Computed values

K₁₁Pt₄(HSO₃)₄(SO₃)₄Br₂Cl₇ (P1), without spin polarization; r²SCAN; V/N: 19.0 Å³/atom
CsAgI2 (Cmcm); HSE; calculated minimum vertical gap between the valence and conduction bands: 3.64 eV; calculated band-gap energy (incl. SOC): 3.17 eV
Ni₂Cu₂Al₃Si (Pn3̄m); r²SCAN; heat of formation: -0.34 eV per atom
Li₂Ag₂Zn₂GeSiO₈ (P2₁); the study of doping limits (r²SCAN, against HSE06's band edges); n-type doping limit below the conduction band minimum: 1.04 eV; E_pin(p-type) − E_VBM: 0.77 eV; lower of the n-type and p-type doping limits: 0.77 eV
Ni12Si (Im-3), (111) surface; r²SCAN; electron work function: 4.68 eV
HoZnAsO (R-3m); HSE (remark: 4f moments left out); magnetic moment: 0.00 μB/atom
LiSrCu (C2/m), (201) surface; r²SCAN; electron work function: 2.65 eV
CuTaO3 (R-3c); r²SCAN+rVV10; magnetic moment: 0.00 μB/atom
HfSi (I4₁/amd); r²SCAN; shear modulus: 100 GPa; E-modulus: 248 GPa
Y₂Te₃ (C2/m), element: Te; r²SCAN+D4; energy to create one tellurium vacancy on a crystal facet: 3.35 eV
YNiGe (I41md), (112) surface; RPBE; Ead of C using RPBE: 2.07 eV
TlLa₃Hf₅Se₃S₁₀ (C2/m), (001) surface; r²SCAN; γ_surf: 0.11 J/m²
YScSe₂ (R3m); r²SCAN; heat of formation: -1.91 eV per atom
MnFe₄PSe₄ (P2/c); r²SCAN; density ρ: 4.70 g/cm³; cohesive energy per atom: 3.94 eV per atom
Mg₃NiO₄ (Pm3̄m); PET-OMat corrected by r²SCAN+U, by classical dynamics (remark: an upper limit); log₁₀ Dtr of O (or upper bound) at 1200 K for a vacancy fraction of 2% on its sublattice (classical MD, DFT-corrected potential): -8.31 cm²/s; log₁₀ of the 1200 K O ionic conductivity σ (O vacancy fraction 2%, may be an upper limit): -2.82 log₁₀ of S/cm
La₁₅Ge₉O (P6₃mc); r²SCAN; density ρ: 6.27 g/cm³; ΔE vs. competing phases: 33 meV/atom; cohesive energy per atom: 4.90 eV per atom; total DOS at the Fermi energy: 0.58 per eV per atom